DFT results

When BiCuNiO4 in Imma, orthorhombic is calculated with r2SCAN+U, the average Bader charge of Bi is 2.41 e, the average Bader charge of Cu is 0.83 e, the average Bader charge of Ni is 1.31 e and the average Bader charge of O is -1.14 e.
We ran r²SCAN on LiBi3O4I2 in Amm2, orthorhombic and found that its average Bader charge of Li is 0.92 e, its average Bader charge of Bi is 1.83 e, its average Bader charge of O is -1.28 e and its average Bader charge of I is -0.64 e.
When Sr5Al2Sb6 in Pnma, orthorhombic is calculated with r2SCAN+rVV10, the average Bader charge of Sr is 1.41 e, the average Bader charge of Al is 1.65 e and the average Bader charge of Sb is -1.72 e.
We ran r²SCAN on Li3Ni2H7 in I4/mmm, tetragonal and found that its average Bader charge of Li is 0.89 e, its average Bader charge of Ni is 0.26 e and its average Bader charge of H is -0.46 e.
When La3RuSi3 in C2/m, monoclinic is calculated with r²SCAN, the average Bader charge of La is 1.25 e, the average Bader charge of Ru is -1.11 e and the average Bader charge of Si is -0.88 e.
We ran r²SCAN on CsNpF8 in P4/nmm, tetragonal and found that its average Bader charge of Cs is 0.98 e, its average Bader charge of Np is 3.30 e and its average Bader charge of F is -0.54 e.
When SrV2O(PO4)2 in Pnma, orthorhombic is calculated with r2SCAN+U, the average Bader charge of Sr is 1.70 e, the average Bader charge of V is 2.01 e, the average Bader charge of P is 3.89 e and the average Bader charge of O is -1.50 e.
We ran r2SCAN+U on Sr2NbMoO6 in C2/m, monoclinic and found that its average Bader charge of Sr is 1.63 e, its average Bader charge of Nb is 2.82 e, its average Bader charge of Mo is 2.01 e and its average Bader charge of O is -1.35 e.